First-principles data

Q: What does HISS give for F_i defect in amorphous In-Zn oxide, cation ratio In:Zn = 1:5 (remark: a learned potential made the glass; not checked against measurements; a lower hop is often missed; one hop doesn't show how mobile it is)?
A: The standard deviation over sites of the lowest single-hop barrier (charge -1, F moves to another place) is 0.47 eV.